Crystal & Case & Functional & Al-O Wiberg bond order (bond to the leaving group) & Intrinsic atomic orbital charge on the central Al [e] & Intrinsic atomic orbital charge on the leaving O [e] & Al-O Wiberg bond order (forming bond) \\
\hline
first transition state in the aqueous cleavage of the Al-O bond of [Al(OH)3-OSi(OH)3]⁻ (a cluster model of a silicate of Al) by H2O2 (keeping its O-O bond) & 3 further explicit waters, etchant at 1 mol/L, a path on which the metal first binds the new group; at this point: Al-O forms and H transfer & ωB97M-V/SMD//B3LYP-D4 & 0.54 & 1.45 & -1.09 & 0.30 \\